Calculated properties

At the PBEsol on rescaled r2SCAN geometries level, boron trapped by the silicon vacancy in trinickel silicide (Ni3Si) in Pm-3m (remark: not checked against measurements) shows a base-10 logarithm of the number of vacancies per host atom needed to bind half of the boron atoms at 100 °C of -34.7, a base-10 logarithm of the number of vacancies per host atom needed to bind half of the boron atoms at 400 °C of -20.5 and a base-10 logarithm of the number of vacancies per host atom needed to bind half of the boron atoms at 800 °C of -13.9.
According to PBEsol on rescaled r2SCAN geometries, boron trapped by the silicon vacancy in nickel monosilicide (NiSi) in Pnma (remark: not checked against measurements) has a base-10 logarithm of the number of vacancies per host atom needed to bind half of the boron atoms at 100 °C of -35.2, a base-10 logarithm of the number of vacancies per host atom needed to bind half of the boron atoms at 400 °C of -19.8 and a base-10 logarithm of the number of vacancies per host atom needed to bind half of the boron atoms at 800 °C of -12.7.
According to RPBE on rescaled r2SCAN geometries, the bound vacancy–boron pair in aluminum (Al) in Fm-3m (remark: not checked against measurements) has a base-10 logarithm of the number of vacancies per host atom needed to bind half of the boron atoms at 100 °C of -2.3, a base-10 logarithm of the number of vacancies per host atom needed to bind half of the boron atoms at 400 °C of -1.7 and a base-10 logarithm of the number of vacancies per host atom needed to bind half of the boron atoms at 800 °C of -1.4.
According to RPBE on rescaled r2SCAN geometries, boron trapped by the titanium vacancy in titanium monosilicide (TiSi) in Pnma (remark: not checked against measurements) has a base-10 logarithm of the number of vacancies per host atom needed to bind half of the boron atoms at 100 °C of -15.8, a base-10 logarithm of the number of vacancies per host atom needed to bind half of the boron atoms at 400 °C of -9.0 and a base-10 logarithm of the number of vacancies per host atom needed to bind half of the boron atoms at 800 °C of -5.8.
At the r2SCAN+rVV10 on rescaled r2SCAN geometries level, boron trapped by the nickel vacancy in nickel monoaluminide (NiAl) in Pm-3m (remark: not checked against measurements) shows a base-10 logarithm of the number of vacancies per host atom needed to bind half of the boron atoms at 100 °C of -20.4, a base-10 logarithm of the number of vacancies per host atom needed to bind half of the boron atoms at 400 °C of -11.7 and a base-10 logarithm of the number of vacancies per host atom needed to bind half of the boron atoms at 800 °C of -7.7.
At the PBEsol on rescaled r2SCAN geometries level, boron trapped by the aluminum vacancy in copper dialuminide (CuAl2) in I4/mcm (remark: not checked against measurements) shows a base-10 logarithm of the number of vacancies per host atom needed to bind half of the boron atoms at 100 °C of -8.4, a base-10 logarithm of the number of vacancies per host atom needed to bind half of the boron atoms at 400 °C of -4.7 and a base-10 logarithm of the number of vacancies per host atom needed to bind half of the boron atoms at 800 °C of -3.0.
According to r2SCAN+rVV10 on rescaled r2SCAN geometries, boron trapped by the silicon vacancy in titanium disilicide (TiSi2) in Fddd (remark: not checked against measurements) has a base-10 logarithm of the number of vacancies per host atom needed to bind half of the boron atoms at 100 °C of -18.9, a base-10 logarithm of the number of vacancies per host atom needed to bind half of the boron atoms at 400 °C of -10.8 and a base-10 logarithm of the number of vacancies per host atom needed to bind half of the boron atoms at 800 °C of -7.0.
At the PBEsol on rescaled r2SCAN geometries level, boron trapped by the carbon vacancy in AlTi2C in P6_3/mmc (remark: not checked against measurements) shows a base-10 logarithm of the number of vacancies per host atom needed to bind half of the boron atoms at 100 °C of -25.4, a base-10 logarithm of the number of vacancies per host atom needed to bind half of the boron atoms at 400 °C of -13.9 and a base-10 logarithm of the number of vacancies per host atom needed to bind half of the boron atoms at 800 °C of -8.6.
At the DFT-r2SCAN level, the bound vacancy–boron pair in copper (Cu) in Fm-3m (remark: not checked against measurements) shows a base-10 logarithm of the number of vacancies per host atom needed to bind half of the boron atoms at 100 °C of -16.8, a base-10 logarithm of the number of vacancies per host atom needed to bind half of the boron atoms at 400 °C of -10.3 and a base-10 logarithm of the number of vacancies per host atom needed to bind half of the boron atoms at 800 °C of -7.3.
According to PBEsol on rescaled r2SCAN geometries, B trapped at a vacancy in Pt in Fm-3m (remark: not checked against measurements; run without spin, though r2SCAN would give the crystal moments) has a base-10 logarithm of the number of vacancies per host atom needed to bind half of the boron atoms at 100 °C of -4.2, a base-10 logarithm of the number of vacancies per host atom needed to bind half of the boron atoms at 400 °C of -2.8 and a base-10 logarithm of the number of vacancies per host atom needed to bind half of the boron atoms at 800 °C of -2.1.
At the RPBE on rescaled r2SCAN geometries level, B trapped at a vacancy of N in TaN in P-6m2 (remark: not checked against measurements) shows a base-10 logarithm of the number of vacancies per host atom needed to bind half of the boron atoms at 100 °C of -94.5, a base-10 logarithm of the number of vacancies per host atom needed to bind half of the boron atoms at 400 °C of -52.2 and a base-10 logarithm of the number of vacancies per host atom needed to bind half of the boron atoms at 800 °C of -32.5.
According to r2SCAN+rVV10 on rescaled r2SCAN geometries, B trapped at a vacancy of Al in TiAl in P4/mmm (remark: not checked against measurements; run without spin, though r2SCAN would give the crystal moments) has a base-10 logarithm of the number of vacancies per host atom needed to bind half of the boron atoms at 100 °C of -22.2, a base-10 logarithm of the number of vacancies per host atom needed to bind half of the boron atoms at 400 °C of -13.2 and a base-10 logarithm of the number of vacancies per host atom needed to bind half of the boron atoms at 800 °C of -9.1.
According to RPBE on rescaled r2SCAN geometries, boron trapped by the cobalt vacancy in cobalt aluminide (CoAl) in Pm-3m (remark: not checked against measurements; run without spin, though r2SCAN would give the crystal moments) has a base-10 logarithm of the number of vacancies per host atom needed to bind half of the boron atoms at 100 °C of -15.5, a base-10 logarithm of the number of vacancies per host atom needed to bind half of the boron atoms at 400 °C of -9.0 and a base-10 logarithm of the number of vacancies per host atom needed to bind half of the boron atoms at 800 °C of -6.1.
At the DFT-r2SCAN level, the bound vacancy–boron pair in titanium (Ti) in P6_3/mmc (remark: not checked against measurements) shows a base-10 logarithm of the number of vacancies per host atom needed to bind half of the boron atoms at 100 °C of -16.0, a base-10 logarithm of the number of vacancies per host atom needed to bind half of the boron atoms at 400 °C of -9.4 and a base-10 logarithm of the number of vacancies per host atom needed to bind half of the boron atoms at 800 °C of -6.4.
At the PBEsol on rescaled r2SCAN geometries level, boron trapped by the tantalum vacancy in tantalum carbide (TaC) in Fm-3m (remark: not checked against measurements) shows a base-10 logarithm of the number of vacancies per host atom needed to bind half of the boron atoms at 100 °C of -46.3, a base-10 logarithm of the number of vacancies per host atom needed to bind half of the boron atoms at 400 °C of -25.9 and a base-10 logarithm of the number of vacancies per host atom needed to bind half of the boron atoms at 800 °C of -16.4.